binary-encounter-Bethe (BEB) theory on Hartree-Fock orbitals with an ωB97M-V threshold gives gaseous GaMe (name: methylgallium) (remark: not checked against measurements) a total electron-impact ionization cross section at 50 eV of 6.62 Å², a total electron-impact ionization cross section at 70 eV of 6.76 Å², a total electron-impact ionization cross section at 100 eV of 6.42 Å², a total electron-impact ionization cross section at 200 eV of 5.05 Å², a total electron-impact ionization cross section at 500 eV of 3.08 Å² and a total electron-impact ionization cross section at 1000 eV of 1.93 Å².
binary-encounter-Bethe (BEB) theory on Hartree-Fock orbitals with an ωB97M-V threshold predicts that gaseous Bi(OH) (name: hydroxobismuth) (remark: not checked against measurements) has a total electron-impact ionization cross section at 50 eV of 6.52 Å², a total electron-impact ionization cross section at 70 eV of 6.57 Å², a total electron-impact ionization cross section at 100 eV of 6.17 Å², a total electron-impact ionization cross section at 200 eV of 4.71 Å², a total electron-impact ionization cross section at 500 eV of 2.70 Å² and a total electron-impact ionization cross section at 1000 eV of 1.62 Å².
binary-encounter-Bethe (BEB) theory on Hartree-Fock orbitals with an ωB97M-V threshold gives gaseous CuCp(py) (name: (cyclopentadienyl)(pyridine)copper) (remark: not checked against measurements; its ionization threshold is unsure; Hartree-Fock's electronic state may differ from DFT's) a total electron-impact ionization cross section at 50 eV of 23.9 Å², a total electron-impact ionization cross section at 70 eV of 25.7 Å², a total electron-impact ionization cross section at 100 eV of 25.6 Å², a total electron-impact ionization cross section at 200 eV of 21.3 Å², a total electron-impact ionization cross section at 500 eV of 13.1 Å² and a total electron-impact ionization cross section at 1000 eV of 8.18 Å².
binary-encounter-Bethe (BEB) theory on Hartree-Fock orbitals with an ωB97M-V threshold gives gaseous Hf(OEt) (name: ethoxohafnium) (remark: not checked against measurements; its ionization threshold is unsure; Hartree-Fock's electronic state may differ from DFT's) a total electron-impact ionization cross section at 50 eV of 12.6 Å², a total electron-impact ionization cross section at 70 eV of 12.8 Å², a total electron-impact ionization cross section at 100 eV of 12.2 Å², a total electron-impact ionization cross section at 200 eV of 9.43 Å², a total electron-impact ionization cross section at 500 eV of 5.49 Å² and a total electron-impact ionization cross section at 1000 eV of 3.32 Å².
binary-encounter-Bethe (BEB) theory on Hartree-Fock orbitals with an ωB97M-V threshold predicts that gaseous In(iPr-fmd)2 (name: bis(N,N'-diisopropylformamidinato)indium) (remark: not checked against measurements) has a total electron-impact ionization cross section at 50 eV of 43.9 Å², a total electron-impact ionization cross section at 70 eV of 47.1 Å², a total electron-impact ionization cross section at 100 eV of 46.2 Å², a total electron-impact ionization cross section at 200 eV of 37.2 Å², a total electron-impact ionization cross section at 500 eV of 22.1 Å² and a total electron-impact ionization cross section at 1000 eV of 13.4 Å².
binary-encounter-Bethe (BEB) theory on Hartree-Fock orbitals with an ωB97M-V threshold gives gaseous AlH(NEt2) (name: (diethylamido)hydridoaluminium) (remark: not checked against measurements) a total electron-impact ionization cross section at 50 eV of 15.9 Å², a total electron-impact ionization cross section at 70 eV of 16.6 Å², a total electron-impact ionization cross section at 100 eV of 15.9 Å², a total electron-impact ionization cross section at 200 eV of 12.4 Å², a total electron-impact ionization cross section at 500 eV of 7.13 Å² and a total electron-impact ionization cross section at 1000 eV of 4.30 Å².
binary-encounter-Bethe (BEB) theory on Hartree-Fock orbitals with an ωB97M-V threshold predicts that gaseous TiCl(NMe2) (name: chloro(dimethylamido)titanium) (remark: not checked against measurements; Hartree-Fock's electronic state may differ from DFT's) has a total electron-impact ionization cross section at 50 eV of 13.8 Å², a total electron-impact ionization cross section at 70 eV of 14.6 Å², a total electron-impact ionization cross section at 100 eV of 14.2 Å², a total electron-impact ionization cross section at 200 eV of 11.3 Å², a total electron-impact ionization cross section at 500 eV of 6.70 Å² and a total electron-impact ionization cross section at 1000 eV of 4.07 Å².
binary-encounter-Bethe (BEB) theory on Hartree-Fock orbitals with an ωB97M-V threshold predicts that gaseous InMe2(NiPr2) (name: (diisopropylamido)dimethylindium) (remark: not checked against measurements) has a total electron-impact ionization cross section at 50 eV of 26.7 Å², a total electron-impact ionization cross section at 70 eV of 28.4 Å², a total electron-impact ionization cross section at 100 eV of 27.8 Å², a total electron-impact ionization cross section at 200 eV of 22.2 Å², a total electron-impact ionization cross section at 500 eV of 13.1 Å² and a total electron-impact ionization cross section at 1000 eV of 8.01 Å².
binary-encounter-Bethe (BEB) theory on Hartree-Fock orbitals with an ωB97M-V threshold gives gaseous InMe(SiH3) (name: methyl(silyl)indium) (remark: not checked against measurements) a total electron-impact ionization cross section at 50 eV of 11.9 Å², a total electron-impact ionization cross section at 70 eV of 12.1 Å², a total electron-impact ionization cross section at 100 eV of 11.4 Å², a total electron-impact ionization cross section at 200 eV of 8.82 Å², a total electron-impact ionization cross section at 500 eV of 5.16 Å² and a total electron-impact ionization cross section at 1000 eV of 3.14 Å².
binary-encounter-Bethe (BEB) theory on Hartree-Fock orbitals with an ωB97M-V threshold gives gaseous Mo(allyl)3 (name: tris(allyl)molybdenum) (remark: not checked against measurements; Hartree-Fock's electronic state may differ from DFT's) a total electron-impact ionization cross section at 50 eV of 26.6 Å², a total electron-impact ionization cross section at 70 eV of 28.0 Å², a total electron-impact ionization cross section at 100 eV of 27.0 Å², a total electron-impact ionization cross section at 200 eV of 21.3 Å², a total electron-impact ionization cross section at 500 eV of 12.4 Å² and a total electron-impact ionization cross section at 1000 eV of 7.51 Å².
binary-encounter-Bethe (BEB) theory on Hartree-Fock orbitals with an ωB97M-V threshold gives gaseous Ni(PMe3) (name: (trimethylphosphine)nickel) (remark: not checked against measurements; its ionization threshold is unsure; Hartree-Fock's electronic state may differ from DFT's; a ground state's spin is unsure) a total electron-impact ionization cross section at 50 eV of 13.9 Å², a total electron-impact ionization cross section at 70 eV of 14.9 Å², a total electron-impact ionization cross section at 100 eV of 14.8 Å², a total electron-impact ionization cross section at 200 eV of 12.3 Å², a total electron-impact ionization cross section at 500 eV of 7.63 Å² and a total electron-impact ionization cross section at 1000 eV of 4.76 Å².
binary-encounter-Bethe (BEB) theory on Hartree-Fock orbitals with an ωB97M-V threshold predicts that gaseous SiH2(NEtMe) (name: (ethylmethylamido)dihydridosilicon) (remark: not checked against measurements) has a total electron-impact ionization cross section at 50 eV of 13.6 Å², a total electron-impact ionization cross section at 70 eV of 14.3 Å², a total electron-impact ionization cross section at 100 eV of 13.8 Å², a total electron-impact ionization cross section at 200 eV of 10.7 Å², a total electron-impact ionization cross section at 500 eV of 6.20 Å² and a total electron-impact ionization cross section at 1000 eV of 3.74 Å².
binary-encounter-Bethe (BEB) theory on Hartree-Fock orbitals with an ωB97M-V threshold predicts that gaseous BCl(NEtMe) (name: chloro(ethylmethylamido)boron) (remark: not checked against measurements) has a total electron-impact ionization cross section at 50 eV of 13.9 Å², a total electron-impact ionization cross section at 70 eV of 14.8 Å², a total electron-impact ionization cross section at 100 eV of 14.4 Å², a total electron-impact ionization cross section at 200 eV of 11.4 Å², a total electron-impact ionization cross section at 500 eV of 6.65 Å² and a total electron-impact ionization cross section at 1000 eV of 4.02 Å².
binary-encounter-Bethe (BEB) theory on Hartree-Fock orbitals with an ωB97M-V threshold gives gaseous Ti(SH) (name: (sulfanyl)titanium) (remark: not checked against measurements; its ionization threshold is unsure; Hartree-Fock's electronic state may differ from DFT's) a total electron-impact ionization cross section at 50 eV of 9.02 Å², a total electron-impact ionization cross section at 70 eV of 8.88 Å², a total electron-impact ionization cross section at 100 eV of 8.21 Å², a total electron-impact ionization cross section at 200 eV of 6.16 Å², a total electron-impact ionization cross section at 500 eV of 3.51 Å² and a total electron-impact ionization cross section at 1000 eV of 2.11 Å².
binary-encounter-Bethe (BEB) theory on Hartree-Fock orbitals with an ωB97M-V threshold gives gaseous GeEt (name: ethylgermanium) (remark: not checked against measurements) a total electron-impact ionization cross section at 50 eV of 9.88 Å², a total electron-impact ionization cross section at 70 eV of 9.93 Å², a total electron-impact ionization cross section at 100 eV of 9.26 Å², a total electron-impact ionization cross section at 200 eV of 6.93 Å², a total electron-impact ionization cross section at 500 eV of 3.89 Å² and a total electron-impact ionization cross section at 1000 eV of 2.32 Å².
binary-encounter-Bethe (BEB) theory on Hartree-Fock orbitals with an ωB97M-V threshold predicts that gaseous Zn(NHMe) (name: (methylamido)zinc) (remark: not checked against measurements; its ionization threshold is unsure) has a total electron-impact ionization cross section at 50 eV of 8.04 Å², a total electron-impact ionization cross section at 70 eV of 8.49 Å², a total electron-impact ionization cross section at 100 eV of 8.32 Å², a total electron-impact ionization cross section at 200 eV of 6.86 Å², a total electron-impact ionization cross section at 500 eV of 4.30 Å² and a total electron-impact ionization cross section at 1000 eV of 2.73 Å².
binary-encounter-Bethe (BEB) theory on Hartree-Fock orbitals with an ωB97M-V threshold predicts that gaseous Ir(CO)(PH3) (name: carbonyl(phosphine)iridium) (remark: not checked against measurements; Hartree-Fock's electronic state may differ from DFT's) has a total electron-impact ionization cross section at 50 eV of 13.2 Å², a total electron-impact ionization cross section at 70 eV of 13.8 Å², a total electron-impact ionization cross section at 100 eV of 13.4 Å², a total electron-impact ionization cross section at 200 eV of 10.6 Å², a total electron-impact ionization cross section at 500 eV of 6.29 Å² and a total electron-impact ionization cross section at 1000 eV of 3.83 Å².
binary-encounter-Bethe (BEB) theory on Hartree-Fock orbitals with an ωB97M-V threshold gives gaseous SiEt2Cl (name: chlorodiethylsilicon) (remark: not checked against measurements) a total electron-impact ionization cross section at 50 eV of 16.5 Å², a total electron-impact ionization cross section at 70 eV of 17.3 Å², a total electron-impact ionization cross section at 100 eV of 16.6 Å², a total electron-impact ionization cross section at 200 eV of 12.9 Å², a total electron-impact ionization cross section at 500 eV of 7.42 Å² and a total electron-impact ionization cross section at 1000 eV of 4.46 Å².
binary-encounter-Bethe (BEB) theory on Hartree-Fock orbitals with an ωB97M-V threshold gives gaseous Co(OMe) (name: methoxocobalt) (remark: not checked against measurements; its ionization threshold is unsure; Hartree-Fock's electronic state may differ from DFT's; a ground state's spin is unsure; spin-contaminated) a total electron-impact ionization cross section at 50 eV of 7.08 Å², a total electron-impact ionization cross section at 70 eV of 7.58 Å², a total electron-impact ionization cross section at 100 eV of 7.57 Å², a total electron-impact ionization cross section at 200 eV of 6.44 Å², a total electron-impact ionization cross section at 500 eV of 4.11 Å² and a total electron-impact ionization cross section at 1000 eV of 2.60 Å².
binary-encounter-Bethe (BEB) theory on Hartree-Fock orbitals with an ωB97M-V threshold gives gaseous Bi(OH)2 (name: dihydroxobismuth) (remark: not checked against measurements) a total electron-impact ionization cross section at 50 eV of 7.28 Å², a total electron-impact ionization cross section at 70 eV of 7.73 Å², a total electron-impact ionization cross section at 100 eV of 7.58 Å², a total electron-impact ionization cross section at 200 eV of 6.11 Å², a total electron-impact ionization cross section at 500 eV of 3.65 Å² and a total electron-impact ionization cross section at 1000 eV of 2.23 Å².
binary-encounter-Bethe (BEB) theory on Hartree-Fock orbitals with an ωB97M-V threshold predicts that gaseous Mn(EtCp)2 (name: bis(ethylcyclopentadienyl)manganese) (remark: not checked against measurements; its ionization threshold is unsure; Hartree-Fock's electronic state may differ from DFT's; a ground state's spin is unsure) has a total electron-impact ionization cross section at 50 eV of 33.4 Å², a total electron-impact ionization cross section at 70 eV of 35.5 Å², a total electron-impact ionization cross section at 100 eV of 34.8 Å², a total electron-impact ionization cross section at 200 eV of 27.9 Å², a total electron-impact ionization cross section at 500 eV of 16.5 Å² and a total electron-impact ionization cross section at 1000 eV of 10.1 Å².
binary-encounter-Bethe (BEB) theory on Hartree-Fock orbitals with an ωB97M-V threshold predicts that gaseous SiI (name: iodosilylidyne radical) (remark: not checked against measurements) has a total electron-impact ionization cross section at 50 eV of 9.65 Å², a total electron-impact ionization cross section at 70 eV of 9.26 Å², a total electron-impact ionization cross section at 100 eV of 8.29 Å², a total electron-impact ionization cross section at 200 eV of 5.85 Å², a total electron-impact ionization cross section at 500 eV of 3.14 Å² and a total electron-impact ionization cross section at 1000 eV of 1.83 Å².
binary-encounter-Bethe (BEB) theory on Hartree-Fock orbitals with an ωB97M-V threshold gives gaseous TiO(OH) (name: hydroxooxotitanium) (remark: not checked against measurements; its ionization threshold is unsure; Hartree-Fock's electronic state may differ from DFT's) a total electron-impact ionization cross section at 50 eV of 6.51 Å², a total electron-impact ionization cross section at 70 eV of 7.12 Å², a total electron-impact ionization cross section at 100 eV of 7.22 Å², a total electron-impact ionization cross section at 200 eV of 6.16 Å², a total electron-impact ionization cross section at 500 eV of 3.85 Å² and a total electron-impact ionization cross section at 1000 eV of 2.40 Å².
binary-encounter-Bethe (BEB) theory on Hartree-Fock orbitals with an ωB97M-V threshold gives gaseous MoCp2Br2 (name: dibromobis(cyclopentadienyl)molybdenum) (remark: not checked against measurements; Hartree-Fock's electronic state may differ from DFT's) a total electron-impact ionization cross section at 50 eV of 33.5 Å², a total electron-impact ionization cross section at 70 eV of 34.7 Å², a total electron-impact ionization cross section at 100 eV of 33.3 Å², a total electron-impact ionization cross section at 200 eV of 25.9 Å², a total electron-impact ionization cross section at 500 eV of 15.0 Å² and a total electron-impact ionization cross section at 1000 eV of 9.03 Å².
binary-encounter-Bethe (BEB) theory on Hartree-Fock orbitals with an ωB97M-V threshold predicts that gaseous AlMe(iPr) (name: isopropyl(methyl)aluminium) (remark: not checked against measurements) has a total electron-impact ionization cross section at 50 eV of 14.5 Å², a total electron-impact ionization cross section at 70 eV of 15.0 Å², a total electron-impact ionization cross section at 100 eV of 14.2 Å², a total electron-impact ionization cross section at 200 eV of 10.9 Å², a total electron-impact ionization cross section at 500 eV of 6.21 Å² and a total electron-impact ionization cross section at 1000 eV of 3.72 Å².
binary-encounter-Bethe (BEB) theory on Hartree-Fock orbitals with an ωB97M-V threshold gives gaseous Zr(OH)3 (name: trihydroxozirconium) (remark: not checked against measurements; Hartree-Fock's electronic state may differ from DFT's) a total electron-impact ionization cross section at 50 eV of 8.94 Å², a total electron-impact ionization cross section at 70 eV of 9.75 Å², a total electron-impact ionization cross section at 100 eV of 9.82 Å², a total electron-impact ionization cross section at 200 eV of 8.25 Å², a total electron-impact ionization cross section at 500 eV of 5.08 Å² and a total electron-impact ionization cross section at 1000 eV of 3.14 Å².
binary-encounter-Bethe (BEB) theory on Hartree-Fock orbitals with an ωB97M-V threshold predicts that gaseous GaCpMe (name: (cyclopentadienyl)(methyl)gallium) (remark: not checked against measurements) has a total electron-impact ionization cross section at 50 eV of 16.6 Å², a total electron-impact ionization cross section at 70 eV of 17.3 Å², a total electron-impact ionization cross section at 100 eV of 16.7 Å², a total electron-impact ionization cross section at 200 eV of 13.2 Å², a total electron-impact ionization cross section at 500 eV of 7.89 Å² and a total electron-impact ionization cross section at 1000 eV of 4.86 Å².
binary-encounter-Bethe (BEB) theory on Hartree-Fock orbitals with an ωB97M-V threshold predicts that gaseous HfO(OH) (name: hydroxooxohafnium) (remark: not checked against measurements; Hartree-Fock's electronic state may differ from DFT's) has a total electron-impact ionization cross section at 50 eV of 7.27 Å², a total electron-impact ionization cross section at 70 eV of 7.72 Å², a total electron-impact ionization cross section at 100 eV of 7.63 Å², a total electron-impact ionization cross section at 200 eV of 6.28 Å², a total electron-impact ionization cross section at 500 eV of 3.83 Å² and a total electron-impact ionization cross section at 1000 eV of 2.36 Å².
binary-encounter-Bethe (BEB) theory on Hartree-Fock orbitals with an ωB97M-V threshold gives gaseous Ru(CO)4(SMe2) (name: tetracarbonyl(dimethyl sulfide)ruthenium) (remark: not checked against measurements; Hartree-Fock's electronic state may differ from DFT's) a total electron-impact ionization cross section at 50 eV of 21.4 Å², a total electron-impact ionization cross section at 70 eV of 23.5 Å², a total electron-impact ionization cross section at 100 eV of 23.6 Å², a total electron-impact ionization cross section at 200 eV of 19.7 Å², a total electron-impact ionization cross section at 500 eV of 12.0 Å² and a total electron-impact ionization cross section at 1000 eV of 7.41 Å².
binary-encounter-Bethe (BEB) theory on Hartree-Fock orbitals with an ωB97M-V threshold gives gaseous GaMe(OH) (name: hydroxo(methyl)gallium) (remark: not checked against measurements) a total electron-impact ionization cross section at 50 eV of 7.27 Å², a total electron-impact ionization cross section at 70 eV of 7.79 Å², a total electron-impact ionization cross section at 100 eV of 7.70 Å², a total electron-impact ionization cross section at 200 eV of 6.37 Å², a total electron-impact ionization cross section at 500 eV of 3.99 Å² and a total electron-impact ionization cross section at 1000 eV of 2.52 Å².
binary-encounter-Bethe (BEB) theory on Hartree-Fock orbitals with an ωB97M-V threshold predicts that gaseous SiMe(NC4H8) (name: methyl(pyrrolidino)silicon) (remark: not checked against measurements) has a total electron-impact ionization cross section at 50 eV of 17.5 Å², a total electron-impact ionization cross section at 70 eV of 18.3 Å², a total electron-impact ionization cross section at 100 eV of 17.7 Å², a total electron-impact ionization cross section at 200 eV of 13.8 Å², a total electron-impact ionization cross section at 500 eV of 8.01 Å² and a total electron-impact ionization cross section at 1000 eV of 4.83 Å².
binary-encounter-Bethe (BEB) theory on Hartree-Fock orbitals with an ωB97M-V threshold predicts that gaseous In(tBu)3 (name: tris(tert-butyl)indium) (remark: not checked against measurements) has a total electron-impact ionization cross section at 50 eV of 34.6 Å², a total electron-impact ionization cross section at 70 eV of 36.8 Å², a total electron-impact ionization cross section at 100 eV of 35.8 Å², a total electron-impact ionization cross section at 200 eV of 28.4 Å², a total electron-impact ionization cross section at 500 eV of 16.7 Å² and a total electron-impact ionization cross section at 1000 eV of 10.2 Å².